SiO2 (amorphous, surface OH: 4.1 nm⁻²), band of the O-H stretch of hydrogen-bonded OH bonded to Si (the lower in wavenumber of 2 such; one mode per cell) at the reacting site after the step O-H* + SiH3(NiPr2) → O-SiH3* + HNiPr2, 1.5 nm² cell by r2SCAN+rVV10 (remark: one small patch, and a learned potential made the glass; the product may have lower forms) -> mean length of the bonds involved in the stretch 0.979 Å, k∥ (Cartesian, interatomic, along the bond) 40.8 eV/Å², H···O H-bond distance 1.68 Å
a 5-atom Rh cluster on bare ZrN(100), lowest form found, unreacted with the surface by r2SCAN+rVV10 (remark: this method missed its lab check) -> energy gain per atom on clustering of isolated adatoms (positive if clustering is favourable) 0.54 eV, ΔE for detaching one adatom to infinite separation on the surface 1.15 eV, E_f/atom, referenced to the bulk metal 0.68 eV, average binding energy per atom of the supported cluster, free-atom reference (positive = bound) 5.10 eV, fragmentation energy into adsorbed clusters of 3 and 2 atoms 1.05 eV
isolated neutral Be–Mg atom pair, lowest electronic state found, spin-unrestricted by scalar-relativistic r2SCAN -> S² expectation value at an internuclear distance of 2 Å 2.04, S² expectation value at an internuclear distance of 2.2 Å 0.49, S² expectation value at an internuclear distance of 2.4 Å 0.42, S² expectation value at an internuclear distance of 2.6 Å 0.34
anatase TiO2 with 2 Y for Ti and 1 Mo for Ti in 8 formula units, lowest arrangement found, stress-free, space group P1, the ideal anatase cell's axes a ≤ b by PBEsol (remark: not checked against measurements; the anatase cell is partly reconstructed) -> lattice parameter a 3.716 Å, b 3.819 Å, c-axis length 10.616 Å, volume per formula unit 37.01 Å³, largest cell-angle deviation Δθ_max from 90° 10.2 °